1. alpha-Si3N4 [P31c]: r²SCAN mean Si on-site force constant 579 N/m, mean N on-site force constant 462 N/m
2. CoGaRhO4 [P4122]: r2SCAN+U mean Co on-site force constant 177 N/m, mean Ga on-site force constant 271 N/m, mean Rh on-site force constant 551 N/m, mean O on-site force constant 240 N/m
3. Cr2N [No. 162]: r²SCAN mean Cr on-site force constant 222 N/m, mean N on-site force constant 236 N/m
4. La3In2Ga3O12 [No. 230]: r²SCAN mean La on-site force constant 195 N/m, mean In on-site force constant 267 N/m, mean Ga on-site force constant 339 N/m, mean O on-site force constant 186 N/m
5. Sr3Ca3TiS8 [No. 166]: r2SCAN+rVV10 mean Sr on-site force constant 98 N/m, mean Ca on-site force constant 89 N/m, mean Ti on-site force constant 113 N/m, mean S on-site force constant 98 N/m
6. MgZnSi2O6 [C2/c]: r²SCAN mean Mg on-site force constant 162 N/m, mean Zn on-site force constant 197 N/m, mean Si on-site force constant 744 N/m, mean O on-site force constant 338 N/m
7. Be2(BO3)(OH) [No. 61]: r²SCAN mean Be on-site force constant 281 N/m, mean H on-site force constant 272 N/m, mean B on-site force constant 681 N/m, mean O on-site force constant 431 N/m
8. larnite (Ca2SiO4): r²SCAN mean Ca on-site force constant 129 N/m, mean Si on-site force constant 754 N/m, mean O on-site force constant 264 N/m
9. InAlO3 [No. 194]: r²SCAN mean In on-site force constant 293 N/m, mean Al on-site force constant 313 N/m, mean O on-site force constant 234 N/m
10. orthorhombic LiGaSe2: r²SCAN mean Li on-site force constant 43 N/m, mean Ga on-site force constant 159 N/m, mean Se on-site force constant 123 N/m
11. La2Si3O9 [P63/m]: r²SCAN mean La on-site force constant 188 N/m, mean Si on-site force constant 742 N/m, mean O on-site force constant 307 N/m
12. CaMn3Cl8 [No. 166]: r2SCAN+U+rVV10 mean Ca on-site force constant 113 N/m, mean Mn on-site force constant 85 N/m, mean Cl on-site force constant 70 N/m
13. PrRu2P2 [No. 139]: r²SCAN mean Pr on-site force constant 81 N/m, mean Ru on-site force constant 268 N/m, mean P on-site force constant 192 N/m
14. Y2Fe2Si2C [C2/m]: r²SCAN mean Y on-site force constant 137 N/m, mean Fe on-site force constant 247 N/m, mean Si on-site force constant 158 N/m, mean C on-site force constant 243 N/m
15. SrZnCl4 [I41/a]: r2SCAN+rVV10 mean Sr on-site force constant 74 N/m, mean Zn on-site force constant 118 N/m, mean Cl on-site force constant 72 N/m
16. CoGeRuO6 [No. 163]: r2SCAN+U mean Co on-site force constant 138 N/m, mean Ge on-site force constant 336 N/m, mean Ru on-site force constant 562 N/m, mean O on-site force constant 224 N/m
17. V4S9Br4 [No. 129]: r2SCAN+rVV10 mean V on-site force constant 253 N/m, mean S on-site force constant 184 N/m, mean Br on-site force constant 77 N/m
18. Mg2InWO6 [No. 1]: r2SCAN+U mean Mg on-site force constant 167 N/m, mean In on-site force constant 272 N/m, mean W on-site force constant 559 N/m, mean O on-site force constant 215 N/m
19. Ag2GaAlSe4 [No. 82]: r2SCAN+rVV10 mean Ag on-site force constant 50 N/m, mean Ga on-site force constant 156 N/m, mean Al on-site force constant 170 N/m, mean Se on-site force constant 138 N/m
20. HoGaO3 [Pnma]: r²SCAN mean Ho on-site force constant 245 N/m, mean Ga on-site force constant 281 N/m, mean O on-site force constant 202 N/m
21. CaPdIrO6 [P-31c]: r²SCAN mean Ca on-site force constant 100 N/m, mean Pd on-site force constant 575 N/m, mean Ir on-site force constant 707 N/m, mean O on-site force constant 225 N/m
22. Pb4Cu(SO4)2(OH)6 [P-1]: r²SCAN mean Pb on-site force constant 107 N/m, mean Cu on-site force constant 225 N/m, mean H on-site force constant 269 N/m, mean S on-site force constant 1159 N/m, mean O on-site force constant 341 N/m
23. AgCuZnF6 [No. 163]: r²SCAN mean Ag on-site force constant 84 N/m, mean Cu on-site force constant 340 N/m, mean Zn on-site force constant 165 N/m, mean F on-site force constant 99 N/m
24. CaSe2 [No. 140]: r²SCAN mean Ca on-site force constant 66 N/m, mean Se on-site force constant 102 N/m
25. BaGaAlTe4 [No. 125]: r2SCAN+rVV10 mean Ba on-site force constant 52 N/m, mean Ga on-site force constant 122 N/m, mean Al on-site force constant 134 N/m, mean Te on-site force constant 95 N/m
26. Ba3Mo2O8 [No. 5]: r2SCAN+U mean Ba on-site force constant 89 N/m, mean Mo on-site force constant 640 N/m, mean O on-site force constant 190 N/m
27. InS [No. 194]: r2SCAN+rVV10 mean In on-site force constant 141 N/m, mean S on-site force constant 127 N/m
28. TcO3F [P21/c]: r2SCAN+rVV10 mean Tc on-site force constant 997 N/m, mean O on-site force constant 311 N/m, mean F on-site force constant 146 N/m
29. SrCaTi2N4 [No. 99]: r²SCAN mean Sr on-site force constant 117 N/m, mean Ca on-site force constant 76 N/m, mean Ti on-site force constant 418 N/m, mean N on-site force constant 216 N/m
30. CaHf(BO3)2 [No. 148]: r²SCAN mean Ca on-site force constant 114 N/m, mean Hf on-site force constant 382 N/m, mean B on-site force constant 618 N/m, mean O on-site force constant 330 N/m
31. ZrNb(PO4)3 [R3c]: r²SCAN mean Zr on-site force constant 424 N/m, mean Nb on-site force constant 548 N/m, mean P on-site force constant 1003 N/m, mean O on-site force constant 358 N/m
32. YWN3 [No. 63]: r²SCAN mean Y on-site force constant 184 N/m, mean W on-site force constant 725 N/m, mean N on-site force constant 276 N/m